Simulation summary

r2SCAN shifted to the HSE06 gap run on CaRuF6 (R-3) finished: theoretical E_onset − Eg = 0.07 eV, direct-transition absorption onset at α = 10 × 10⁴ cm⁻¹ = 6.23 eV, coefficient of direct absorption for 589 nm light = 0.00 per μm, theoretical maximum power conversion efficiency of a 0.5 μm thick solar cell from direct absorption = 4.0 %